DFT results

hydroxylated monoclinic HfO₂(1̄11) surface (2.3 terminal OH/nm², 2.3 bridging OH/nm²), C atom (in C2H6HfO2; bonded to 3 H and O; C-O 1.43 Å) of the adsorbed product of the step O-H* + O-Hf(OMe)3* → (O)2Hf(OMe)2* + MeOH (earlier: Hf(OMe)4 monomer binds at O-H and loses OMe as MeOH), 0.76 nm⁻² coverage / r²SCAN ΔSCF on r²SCAN+rVV10 geometries (remark: not checked against measurements; the product may have lower forms) / core-level C 1s binding-energy shift (relative to C bonded to 3 H and O in gaseous Hf(OMe)4) -1.09 eV / initial-state part of the C 1s shift (relative to C bonded to 3 H and O in gaseous Hf(OMe)4) 0.18 eV / final-state (screening) part of the C 1s shift (relative to C bonded to 3 H and O in gaseous Hf(OMe)4) -1.27 eV
hydroxylated α-quartz SiO₂(0001) (9.7 geminal OH/nm²), C atom (in C3H10N, which has no bond to the surface; bonded to 2 H, N and C) of reacted HNEtMe (turned into C3H10N (with H from the slab, with no bond to the surface)), 0.70 nm⁻² coverage / PBEsol ΔSCF on r²SCAN+rVV10 geometries (remark: not checked against measurements; other products may be lower) / core-level C 1s binding-energy shift (relative to C bonded to 2 H, N and C in gaseous HNEtMe) 1.11 eV
clean Si-Co-Si trilayer-terminated CoSi₂(111), C atom (bonded to 3 H, and to Si of the surface) of intact adsorbed CH3, 0.91 nm⁻² coverage / PBEsol ΔSCF on r²SCAN+rVV10 geometries (remark: not checked against measurements) / core-level C 1s binding-energy shift (relative to C bonded to 4 H in gaseous CH4, after adding the adsorbate-free surface's work function) -2.35 eV
F–Si(100)(2×1) with one Si–F bond per dimer atom, C atom (in C2H5; bonded to 2 H and C, and to Si of the surface) of reacted GaEt3 (split into C4H10FGa (with F from the slab, with no bond to the surface) and C2H5 (on Si)), 0.85 nm⁻² coverage / PBEsol ΔSCF on r²SCAN+rVV10 geometries (remark: not checked against measurements; other products may be lower) / core-level C 1s binding-energy shift (relative to C bonded to 2 H, C and Ga in gaseous GaEt3) 0.47 eV
clean β-Ga₂O₃(010) surface, C atom (in C2H3O2; bonded to 2 O and C) of reacted acetic acid (split into C2H3O2 (on Ga) and H (on O)), 0.73 nm⁻² coverage / HSE06 ΔSCF on r²SCAN+rVV10 geometries (remark: not checked against measurements; the surface is metastable, as it has a lower form; other products may be lower; less sure, as electrons probably drifted into a level that the hole pulls down) / core-level C 1s binding-energy shift (relative to C bonded to 2 O and C in gaseous AcOH) 0.03 eV
adsorbate-free Mo (110) facet, C atom (in C11H13Hf; bonded to H, 2 C and Hf; one of 9 alike) of reacted HfCp2Me2 (split into C11H13Hf (on Mo) and CH3 (on Mo)), 0.89 nm⁻² coverage / r²SCAN ΔSCF on r²SCAN+rVV10 geometries (remark: not checked against measurements; other products may be lower) / core-level C 1s binding-energy shift (relative to C bonded to H, 2 C and Hf in gaseous HfCp2Me2, after adding the adsorbate-free surface's work function) -0.65 eV / initial-state part of the C 1s shift (relative to C bonded to H, 2 C and Hf in gaseous HfCp2Me2, after adding the adsorbate-free surface's work function) 1.56 eV / final-state (screening) part of the C 1s shift (relative to C bonded to H, 2 C and Hf in gaseous HfCp2Me2, after adding the adsorbate-free surface's work function) -2.21 eV
adsorbate-free Ru (0001) facet, C atom (in C10H9Ru; bonded to 2 C and Ru, and to 3 Ru of the surface) of the adsorbed product of the step RuCp2 → C10H9Ru* + H* (RuCp2 dissociates at a C-H bond of a ring), 0.99 nm⁻² coverage / r²SCAN ΔSCF on r²SCAN+rVV10 geometries (remark: not checked against measurements; the product may have lower forms) / core-level C 1s binding-energy shift (relative to C bonded to H, 2 C and Ru in gaseous RuCp2, after adding the adsorbate-free surface's work function) -0.45 eV / initial-state part of the C 1s shift (relative to C bonded to H, 2 C and Ru in gaseous RuCp2, after adding the adsorbate-free surface's work function) 2.30 eV / final-state (screening) part of the C 1s shift (relative to C bonded to H, 2 C and Ru in gaseous RuCp2, after adding the adsorbate-free surface's work function) -2.75 eV
hydroxylated α-Al2O3(0001), with 15.3 bridging OH per nm², C atom (in C2H6AlO3; bonded to 3 H and Al) of the adsorbed product of the step O-AlMe2* + O3 → O-AlMe(OOOMe)* (earlier: AlMe3 monomer binds at O-H and loses Me as CH4), coverage 0.73 per nm² / r²SCAN ΔSCF on r²SCAN+rVV10 geometries (remark: not checked against measurements; the product may have lower forms) / core-level C 1s binding-energy shift (relative to C bonded to 3 H and Al in gaseous AlMe3) -2.28 eV / initial-state part of the C 1s shift (relative to C bonded to 3 H and Al in gaseous AlMe3) -1.46 eV / final-state (screening) part of the C 1s shift (relative to C bonded to 3 H and Al in gaseous AlMe3) -0.82 eV